| crystal | space group | system | functional | result | measured |
|---|---|---|---|---|---|
| ErCu4Zn | No. 216 | constrained to the ScCu4Zn lattice | LDA+U | density of states within about 0.2 eV of the Fermi level 0.504 states/eV per atom; spin polarisation near the Fermi level -5.94 %; largest spin moment on one atom 2.950 μB | - |
| TiCu2Ga | Fm-3m | - | r²SCAN-L | density of states within about 0.2 eV of the Fermi level 0.420 states/eV per atom; mean Fermi velocity 4.948 10⁵ m/s | - |
| FeCo4Mn | P3m1 | - | LAK | density of states within about 0.2 eV of the Fermi level 0.899 states/eV per atom; spin polarisation near the Fermi level -72.10 %; largest spin moment on one atom 3.524 μB | - |
| Pt3Ru3GeSi2 | No. 189 | - | HSE06 | density of states within about 0.2 eV of the Fermi level 0.538 states/eV per atom | - |
| NiPd4Al5 | No. 123 | - | LDA | density of states within about 0.2 eV of the Fermi level 0.331 states/eV per atom | - |
| CaPt4Ag | No. 216 | - | HSE06 | density of states within about 0.2 eV of the Fermi level 0.421 states/eV per atom | - |
| fcc copper | - | sheared by +5.4% between the [001] and [110] axes | AM05 | density of states within about 0.2 eV of the Fermi level 0.295 states/eV per atom; mean Fermi velocity 10.99 10⁵ m/s; Drude plasma energy (mean over directions) 9.155 eV; resistivity times mean free path, ρλ (mean over directions) 6.499 10⁻¹⁶ Ω m²; shear stress 5.154 GPa | unstrained Cu (Fm-3m): plasma energy = 8.9 eV |
| 1T-titanium disulphide | - | sheared by +1.12% between the [11-20] and [1-100] axes | LDA | density of states within about 0.2 eV of the Fermi level 0.184 states/eV per atom; mean Fermi velocity 2.854 10⁵ m/s | - |